Computed values

formula & space group & case & method & result \\
\hline
SnGe3O8 & Immm & -0.8% uniaxial strain along [010] & GGA-PBEsol & distance from O to its farthest first-shell neighbor 2.028 angstrom; mean ε$_{trans}$ 0.114 % \\
Cr$_2$MgO$_4$ & Cmc2$_1$ & -1% uniaxial strain parallel to [001] & GGA-PBE & distance from O to its farthest first-shell neighbor 2.262 angstrom; mean ε$_{trans}$ 0.241 % \\
AgCu3O2 & Cmce & +2% biaxial strain in the (001) plane & r2SCAN meta-GGA & distance from O to its farthest first-shell neighbor 1.828 angstrom; strain component in the direction normal to (001) -3.890 % \\
ordered W$_{0.5}$Mo$_{0.5}$O$_3$ & Pmm2 & - & GGA-PBEsol & distance from O to its farthest first-shell neighbor 1.900 angstrom \\
HfO2 & Pca21 & +3% biaxial strain in the (001) plane & GGA-PBEsol & distance from O to its farthest first-shell neighbor 2.336 angstrom; strain component in the direction normal to (001) -1.669 % \\
Ni3GeO4 & Cm & +1% uniaxial strain along [001] & rev-vdW-DF2 & distance from O to its farthest first-shell neighbor 2.316 angstrom; mean ε$_{trans}$ -0.316 % \\
ordered Mg$_{0.25}$Zn$_{0.75}$O & Amm2 & -2.4% uniaxial strain parallel to [010] & r2SCAN meta-GGA & distance from O to its farthest first-shell neighbor 1.981 angstrom; mean ε$_{trans}$ 0.864 % \\
ordered Ba$_{0.5}$Sr$_{0.5}$ZrO$_3$ & Pmm2 & +1.5% uniaxial strain parallel to [001] & GGA-PBEsol & distance from O to its farthest first-shell neighbor 2.201 angstrom; mean ε$_{trans}$ -0.355 % \\
SiO$_2$ & C2/c & -0.75% biaxial strain parallel to (001) & GGA-PBE & distance from O to its farthest first-shell neighbor 1.637 angstrom; strain component in the direction normal to (001) -0.078 % \\
ZrSi2O6 & C222 & - & GGA-PBE & distance from O to its farthest first-shell neighbor 1.633 angstrom \\
MgCdZnO3 & Cm & +2% uniaxial strain along [001] & GGA-PBEsol & distance from O to its farthest first-shell neighbor 2.203 angstrom; mean ε$_{trans}$ -0.867 % \\
CaFeSi2O6 & C2/c & +2% biaxial strain in the (100) plane & GGA-PBEsol & distance from O to its farthest first-shell neighbor 1.697 angstrom; strain component in the direction normal to (100) -1.446 % \\
Zr$_2$TiPb$_3$O$_9$ & Cmmm & pressurized to 6 GPa & r2SCAN meta-GGA & distance from O to its farthest first-shell neighbor 2.149 angstrom; volumetric change -3.360 % \\
orthorhombic perovskite AlScO$_3$ & - & +0.75% biaxial strain parallel to (010) & GGA-PBEsol & distance from O to its farthest first-shell neighbor 2.327 angstrom; strain component in the direction normal to (010) -0.690 % \\
Ta$_2$O$_5$ & Pmmn & -2% biaxial strain parallel to (100) & GGA-PBE & distance from O to its farthest first-shell neighbor 2.188 angstrom; strain component in the direction normal to (100) 1.460 % \\
Ga3AlO6 & Cm & -1.5% biaxial strain in the (010) plane & GGA-PBEsol & distance from O to its farthest first-shell neighbor 2.062 angstrom; strain component in the direction normal to (010) 0.882 % \\
brookite TiO$_2$ & Pbca & - & GGA-PBEsol & distance from O to its farthest first-shell neighbor 2.059 angstrom \\
Si3GeO8 & Pmmm & - & r2SCAN meta-GGA & distance from O to its farthest first-shell neighbor 1.887 angstrom \\
Zr$_2$NbO$_6$ & Immm & -0.8% biaxial strain parallel to (001) & GGA-PBE & distance from O to its farthest first-shell neighbor 2.570 angstrom; strain component in the direction normal to (001) 0.786 % \\
α-MoHg$_2$O$_4$ & C2/c & +0.8% uniaxial strain parallel to [001] & r2SCAN+rVV10 & distance from O to its farthest first-shell neighbor 1.899 angstrom; mean ε$_{trans}$ -0.292 % \\
TiRuO4 & Pmn21 & -1.5% uniaxial strain along [001] & GGA-PBEsol & distance from O to its farthest first-shell neighbor 1.982 angstrom; mean ε$_{trans}$ 0.634 % \\
K2WO4 & C2/m & at 6 GPa & GGA-PBEsol & distance from O to its farthest first-shell neighbor 1.801 angstrom; volumetric change -14.34 % \\
NbLiO$_3$ & C2/m & +0.5% biaxial strain parallel to (001) & GGA-PBEsol & distance from O to its farthest first-shell neighbor 2.078 angstrom; strain component in the direction normal to (001) 0.183 % \\
Hf$_2$MgO$_5$ & Cmcm & pressurized to 2.5 GPa & GGA-PBEsol & distance from O to its farthest first-shell neighbor 2.242 angstrom; volumetric change -1.506 % \\
W$_2$AgLaO$_8$ & C2/m & -1% biaxial strain parallel to (001) & GGA-PBEsol & distance from O to its farthest first-shell neighbor 2.118 angstrom; strain component in the direction normal to (001) 1.015 % \\
NbYO$_4$ & P2$_1$ & pressurized to 3 GPa & GGA-PBEsol & distance from O to its farthest first-shell neighbor 2.366 angstrom; volumetric change -2.156 % \\
ScPb2NbO6 & Pmm2 & +1% uniaxial strain along [010] & r2SCAN meta-GGA & distance from O to its farthest first-shell neighbor 2.257 angstrom; mean ε$_{trans}$ -0.355 % \\
GeSiO4 & Cmmm & +1% biaxial strain in the (001) plane & GGA-PBEsol & distance from O to its farthest first-shell neighbor 1.950 angstrom; strain component in the direction normal to (001) -0.552 % \\
GeSiN$_2$O & Cm & -3% uniaxial strain parallel to [100] & GGA-PBE & distance from O to its farthest first-shell neighbor 1.777 angstrom; mean ε$_{trans}$ 0.482 % \\
ordered Zr$_{0.5}$Ti$_{0.5}$O$_2$ & Pmn2$_1$ & - & GGA-PBEsol & distance from O to its farthest first-shell neighbor 2.112 angstrom \\
ZnMg$_2$O$_3$ & C2/m & -1.5% biaxial strain parallel to (001) & GGA-PBE & distance from O to its farthest first-shell neighbor 2.168 angstrom; strain component in the direction normal to (001) 0.878 % \\
MnSiCO & Cm & -0.75% biaxial strain parallel to (001) & GGA-PBE & distance from O to its farthest first-shell neighbor 1.766 angstrom; strain component in the direction normal to (001) 0.343 % \\